Crystal  Space group  Case  Method  Remark  Surface energy per unit area [J m-2]
NiNb5(100) surface  Cmmm, No. 65  t_film = 9.1 Å  r2SCAN+rVV10  -  2.51
Mo4W2TaTi2(100) surface  C2/m, No. 12  t_film = 19.1 Å  HSE  doubtful: it includes the strain energy of another functional's geometry  3.26
NbRhNi  Amm2  (010) surface, 7.2 Å film  r²SCAN  -  2.66
PdTiSi(010) surface  Pnma, No. 62  t_film = 7.5 Å  GGA-PBEsol  -  2.49
Ir2Ti2Y(100) surface  I4/mmm, No. 139  t_film = 6.3 Å  r2SCAN+SOC  -  1.93
Pt2YMg(110) surface  Fm-3m, No. 225  t_film = 9.4 Å  r2SCAN+SOC  -  1.09
HfBaAs2(11-20) surface  R-3m, No. 166  t_film = 8.0 Å  r²SCAN  -  0.75
ordered YGa1.5Al1.5(10-11) surface  R-3m, No. 166  t_film = 10.4 Å  r²SCAN  -  1.03
Cd2MgSTe2(010) surface  Cm, No. 8  t_film = 6.6 Å  GGA-PBEsol  -  0.35
Rb2RhF6  P-3m1  (11-20) surface, 11.8 Å film  GGA-PBEsol  -  0.29
Ni6Ti7(10-11) surface  R-3m, No. 166  t_film = 8.2 Å  HISS  doubtful: it includes the strain energy of another functional's geometry  2.37
MgGa2GeO6  C2/c  (100) surface, 8.3 Å film  r2SCAN+D3(BJ)  -  0.47
AuLaAs(11-20) surface  P3m1, No. 156  t_film = 11.0 Å  PET-OMAD-S (machine-learned potential)  -  0.73
Al6FeGe2(10-10) surface  P-62m, No. 189  t_film = 5.8 Å  WC  doubtful: it includes the strain energy of another functional's geometry  0.90
PuSb2 (plutonium diantimonide)  Cmce, No. 64  (110) face, t_film = 8.6 Å  GGA-PBEsol  -  0.68
CrW(001) surface  P4/nmm, No. 129  t_film = 6.0 Å  DFT-LDA  doubtful: it includes the strain energy of another functional's geometry  4.09
IrCr(11-20) surface  P-6m2, No. 187  t_film = 4.0 Å  GGA-PBEsol  -  3.32
BeNaP(101) surface  P4/nmm, No. 129  t_film = 13.0 Å  PET-OMat-S (machine-learned potential)  -  0.70
AgCu  P4/mmm  (110) surface, 4.1 Å film  HSE  doubtful: it includes the strain energy of another functional's geometry  1.02
GaS  Pnnm  (001) surface, 10.9 Å film  GGA-PBEsol  -  0.65
CoZrHfAs(001) surface  P21/m, No. 11  t_film = 14.0 Å  GGA-PBEsol  -  1.95
Al4CuCo3(110) surface  P2/m, No. 10  t_film = 6.9 Å  r2SCAN+rVV10  -  2.22
ZnPbF6  R-3  (11-20) surface, 13.1 Å film  r2SCAN+rVV10  doubtful: it includes the strain energy of another functional's geometry  0.76
Al2Mn(010) surface  Fddd, No. 70  t_film = 5.9 Å  r²SCAN  doubtful  1.56
Co2IrW(110) surface  Cmcm, No. 63  t_film = 9.1 Å  r²SCAN  -  2.61
Bi2RbBr7(110) surface  P-1, No. 2  t_film = 12.7 Å  DFT-LDA  doubtful: it includes the strain energy of another functional's geometry  0.38
Ag2Au7(10-10) surface  P-31m, No. 162  t_film = 8.6 Å  EAM (force field)  -  1.07
AlCrTi4C2(11-20) surface  P-6m2, No. 187  t_film = 7.5 Å  r²SCAN  doubtful: the cells may be in different spin or electronic states, so their differences needn't come from the stated change  2.24
CaKClBr2(110) surface  Cmcm, No. 63  t_film = 12.1 Å  SevenNet-0 (machine-learned potential)  -  0.22
Pt6ScMg8(0001) surface  R-3, No. 148  t_film = 10.8 Å  optB88-vdW  doubtful: it includes the strain energy of another functional's geometry  0.99
Te (tellurium)  Pm-3m, No. 221  (311) face, t_film = 10.5 Å  optB88-vdW  doubtful: it includes the strain energy of another functional's geometry  0.38
Cs4KH5  R-3m  (11-20) surface, 6.5 Å film  PET-OMat-S (machine-learned potential)  -  0.20